Computed values

formula, space group, system, functional, remark, result, measured
rhombohedral La8Ge3Se5, #166, "neutral V_Se center (site 2 of 3), 32-atom cell, from the pure elements", DFT-r2SCAN, -, formation energy E_f 5.38 eV, -
tetragonal La4Ag3Sn, #139, "Bi_Sn center, 1 in 4", HSEsol, -, DOS near E_F (about ±0.4 eV) 0.807 states/eV per atom, -
monoclinic Hf2Zr2Al2C5, #8, "Fe_Al center (4-fold site), 1 in 6", DFT-r2SCAN, -, length of lattice vector a 5.844 Å; cell length b 3.374 Å; lattice constant c 14.84 Å; ⟨d⟩ from the doped site to its 4 NNs 1.960 Å; volume change per atom -1.235 %, -
tetragonal AgAl, #123, "(110)-oriented surface, 10.1 Å film", DFT-PBEsol, -, work function 4.45 eV, -
copper(III) fluoride (CuF3), -, "Br_F center in a sheet, 1 in 24", r2SCAN+D4, doubtful, CBM depth below vacuum 8.43 eV, -
cubic Ta2Fe6B, #225, -, GAM, -, DOS near E_F (about ±0.4 eV) 0.950 states/eV per atom; electron spin polarization in an energy window around E_F -78.19 %; maximum atom-resolved spin moment 1.389 μ_B, -
AgAl3As2Te2, P-4m2, "I substituting for Te, 1 in 8", DFT-HSE06, doubtful: it includes the strain energy of another functional's geometry, substitutional energy 1.44 eV, -
trigonal FrCu3S2, #164, "neutral Cu_i center, 36-atom cell", DSH, -, calculated maximum gap around the Fermi energy 2.026 eV; total spin moment per cell 1 μ_B; maximum atom-resolved spin moment 0.180 μ_B, -
monoclinic Cs2BaCd2O4, #12, "(010)-oriented surface, 7.9 Å film", DFT-HSE06, -, calculated band-gap energy 2.78 eV, -
tetragonal iron trigallide (FeGa3), #136, "Ta_Fe center, 1 in 8", PET-OMat-S (machine-learned potential), -, substitutional energy 1.73 eV, -
orthorhombic ordered ZnS0.25Te0.75, #38, "neutral Te_Zn center (next to 1 S and 3 Te), 32-atom cell", DD-RSH-CAM, -, calculated maximum gap around the Fermi energy 1.531 eV; calculated occupied-unoccupied gap 1.531 eV, -
trigonal Fe2Ni7, #162, "Co_Ni center (next to 6 Fe and 6 Ni), 1 in 21", DFT-HSE06, "doubtful: the cells may be in different spin or electronic states, so their differences needn't come from the stated change", substitutional energy 0.46 eV, -
cubic MgPtAs, #216, "(110)-oriented surface, 8.6 Å film", DFT-r2SCAN, -, surface energy 0.92 J/m², -
tetragonal Ca3CuN2O, #123, -, DFT-r2SCAN, -, length of lattice vector a 3.491 Å; lattice constant c 8.531 Å; mass density 3.638 g/cm3; mean nearest-neighbor separation 2.121 Å; mean bond length at the O site for 6-fold coordination 2.423 Å, -
trigonal ordered AlP0.75As0.25, #156, "(11-20)-oriented surface, 3.9 Å film", DFT-r2SCAN, -, CBM depth below vacuum 3.62 eV, -
YAlO3, Pmc21, "(010) surface, 11.3 Å film", SevenNet-l3i5 (machine-learned potential), -, surface energy 1.20 J/m², -
monoclinic B4NP2As, #8, "(010)-oriented surface, 6.1 Å film", DFT-r2SCAN, -, surface energy 0.49 J/m², -
cubic TiV3, #225, "Mg_Ti center, 1 in 8", AM05, -, DOS near E_F (about ±0.4 eV) 1.721 states/eV per atom, -
hexagonal FrZnAs, #187, "In_Zn center, 1 in 12", DFT-HSE06, -, substitutional energy 0.93 eV, -
Ba4Mg5Y, P4/mmm, "(110) surface, 8.7 Å film", DFT-PBEsol, -, surface energy 0.55 J/m², -
tetragonal ordered Mg0.5Zn0.5O, #129, -, DFT (LDA), doubtful: it includes the strain energy of another functional's geometry, formation energy per atom -2.20 eV per atom, -
Y7AuO12, P1, close pair, DFT-HSE06, -, minimum Au–Au separation 3.872 Å, -
K2SO3, P-3m1, "Cl substituting for O, 1 in 18", DFT-r2SCAN, doubtful: it includes the strain energy of another functional's geometry, substitutional energy 1.93 eV, -
Mo5Si3, C2/c, "C substituting for Si (next to 8 Mo and 2 Si), 1 in 12", DFT-HSE06, -, substitutional energy 3.24 eV, -
LiCrBr4, -, two-dimensional crystal, DFT-HSE06, -, CBM depth below vacuum 5.17 eV, -
tetragonal Ag3Cu, #123, "(110)-oriented surface, 8.0 Å film", MS1, -, calculated band-gap energy 0.00 eV, -
cattierite (cobalt disulfide), -, -, DFT (LDA), -, net magnetic moment μ 0.30 μB/atom, saturation moment per atom 0.28 μB (ground state)
orthorhombic In2Ga2Al3Sb7, #44, -, r2SCANh, -, calculated maximum gap around the Fermi energy 1.299 eV; calculated occupied-unoccupied gap 1.299 eV, -
tetragonal MgZr2Sn, #139, "(100)-oriented surface, 8.6 Å film", r2SCAN+D3(BJ)-ATM+SOC, -, DOS near E_F (about ±0.2 eV) 0.852 states/eV per atom, -
trigonal TiPd7Cu4, #164, "(10-10)-oriented surface, 11.1 Å film", DFT-HSE06, doubtful: it includes the strain energy of another functional's geometry, surface energy 1.51 J/m², -
hexagonal HfCuZn, #189, "(10-10)-oriented surface, 17.5 Å film", DFT-PBEsol, -, surface energy 2.38 J/m², -
monoclinic NaH2S2O4, #5, "Se_S center (2-fold site), 1 in 8", DFT-HSE06, -, substitutional energy 0.17 eV, -